{"formula": "MnP2O7", "sg": "P21/c", "xc": "r²SCAN+U", "elastic stiffness C11 [GPa]": 145, "elastic stiffness C12 [GPa]": 49.2, "elastic stiffness C13 [GPa]": 62.9, "elastic stiffness C22 [GPa]": 136, "elastic stiffness C23 [GPa]": 68.6, "elastic stiffness C33 [GPa]": 204}
{"formula": "dibarium ferrite", "sg": "Imma", "xc": "r²SCAN+U", "elastic stiffness C11 [GPa]": 212, "elastic stiffness C12 [GPa]": 75.6, "elastic stiffness C13 [GPa]": 50.4, "elastic stiffness C22 [GPa]": 165, "elastic stiffness C23 [GPa]": 96.2, "elastic stiffness C33 [GPa]": 197}
{"formula": "La2Pt6Ge", "sg": "C2/m", "xc": "r²SCAN", "elastic stiffness C46 [GPa]": -2.9}
{"formula": "YbCo2Ge2", "sg": "I4/mmm", "xc": "r²SCAN", "elastic stiffness C11 [GPa]": 188, "elastic stiffness C12 [GPa]": 44.0, "elastic stiffness C13 [GPa]": 62.0, "elastic stiffness C33 [GPa]": 187, "elastic stiffness C44 [GPa]": 79.0, "elastic stiffness C66 [GPa]": 88.7}
{"formula": "V3OF11", "sg": "Pc", "xc": "r²SCAN+U+rVV10", "elastic stiffness C44 [GPa]": 60.4, "elastic stiffness C55 [GPa]": 15.7, "elastic stiffness C66 [GPa]": 16.2, "elastic stiffness C15 [GPa]": 0.5, "elastic stiffness C25 [GPa]": 3.3, "elastic stiffness C35 [GPa]": -8.3}
{"formula": "Mg6AgIn2", "sg": "C2/m", "xc": "r²SCAN", "elastic stiffness C46 [GPa]": 1.5}
{"formula": "CoRu5Al6", "sg": "Immm", "xc": "r²SCAN", "elastic stiffness C11 [GPa]": 367, "elastic stiffness C12 [GPa]": 145, "elastic stiffness C13 [GPa]": 97.7, "elastic stiffness C22 [GPa]": 308, "elastic stiffness C23 [GPa]": 149, "elastic stiffness C33 [GPa]": 370}
{"formula": "Sc3WMn8", "sg": "P1", "xc": "r²SCAN", "elastic stiffness C45 [GPa]": 1.7, "elastic stiffness C46 [GPa]": 0.0, "elastic stiffness C56 [GPa]": 3.5}